ordered SnS1.25Se0.75 (space group P3m1) by PBE+D3(BJ) (remark: without LO-TO splitting) -> highest-frequency Γ mode without LO–TO splitting 313 cm⁻¹